DFT results

Q: What does r²SCAN give for Y8CSe3S4 in R-3m?
A: The unscreened free-carrier plasma energy ħω_p is 3.35 eV, the lowest plasmon energy is 17.38 eV, the plasmonic figure of merit −ε′/ε″ at 633 nm is 0.65, the solar absorptance αs (opaque) is 48 %, the visible light transmittance of a 10 nm film is 69 % and the width of the hyperbolic region is 0.00 eV.

Q: What does HSE give for rhombohedral CaAcPS in R3m?
A: The theoretical Eg (direct) is 1.88 eV, the theoretical fundamental gap including spin–orbit effects is 1.54 eV and the theoretical lowest direct bandgap including spin-orbit interaction is 1.85 eV.

Task: estimate the r²SCAN result for orthorhombic YHfPt in Pnma.
Answer: distance between the nearest hafnium and platinum atoms 2.65 Å and distance between the nearest yttrium and platinum atoms 2.87 Å

Task: estimate the r²SCAN result for orthorhombic BaLaIn6 in Pmm2.
Answer: elastic tensor component C11 70.5 GPa, elastic tensor component C12 32.2 GPa, elastic tensor component C13 34.9 GPa, elastic tensor component C22 52.8 GPa, elastic tensor component C23 34.4 GPa and elastic tensor component C33 60.8 GPa

Q: What does r²SCAN give for Tm5Co4Si14 in P21/c?
A: The average Tm Bader charge is 1.57 e, the average Co Bader charge is -0.69 e and the average Si Bader charge is -0.36 e.

Q: What does r²SCAN give for tetragonal LaAg2Ga2 in I4/mmm?
A: The volume per atom is 21.1 Å³ per atom.

Q: What does r²SCAN+U give for monoclinic Sr2YUO6 in P21/c?
A: The energy above the ground-state hull is 0.0 meV atom⁻¹ and the ρ is 6.47 g cm⁻³.

Task: estimate the r²SCAN+rVV10 result for Cs2NpO2Se2 in C2/m.
Answer: energy above the ground-state hull 105 meV atom⁻¹, atomization energy per atom 4.67 eV atom⁻¹, ρ 5.70 g cm⁻³ and ΔHf (incl. SOC) -2.178 eV atom⁻¹

Task: estimate the r²SCAN+rVV10 result for monoclinic CsLaGeS4 in P21/m.
Answer: energy above the ground-state hull 0.0 meV atom⁻¹, atomization energy per atom 4.61 eV atom⁻¹ and ρ 3.95 g cm⁻³
Measurements on CsLaGeS4 (orthorhombic) find a density of 3.938 g/cm³ (single crystal, 100 K, X-ray density).

Task: estimate the r²SCAN+rVV10 result for monoclinic CeBr8 in C2/c.
Answer: average Ce Bader charge 2.03 e and average Br Bader charge -0.25 e

Task: estimate the r²SCAN result for trigonal U2PH2S in P-3m1.
Answer: U 6d PDOS at EF (states/eV/U atom) 0.072, U 5f PDOS at EF (states/eV/U atom) 0.81, P 3p PDOS at EF (states/eV/P atom) 0.045, H 1s PDOS at EF (states/eV/H atom) 0.013 and S 3p PDOS at EF (states/eV/S atom) 0.065

Task: estimate the r²SCAN shifted to the HSE06 gap + SOC result for tetragonal AuGaI4 in I-4.
Answer: refractive index perpendicular to the c axis at 589 nm 2.44 and refractive index n in the crystallographic c direction at λ = 589 nm 2.46